DFT results

Ru(0001)-(2×2) with 0.25 ML of O in hcp sites, surface Ru atom (bonded to O and 9 Ru, and to S of the adsorbate; 1.1 Å below the adsorbate-free surface's top heavy atom; one of 2 alike) beside intact adsorbed SO2, adsorption density 0.99 nm⁻² by r2SCAN ΔSCF on r2SCAN+rVV10 geometries → Ru 3d5/2 core-level binding energy (CLBE, Fermi-level reference, aligned to one measured peak) 280.03 eV, EB(Ru 3d5/2) − EB(substrate Ru 3d5/2) 0.04 eV, initial-state contribution to the substrate-referenced ruthenium 3d5/2 binding-energy shift 0.01 eV, ΔBE_final(Ru 3d5/2) vs. substrate peak 0.03 eV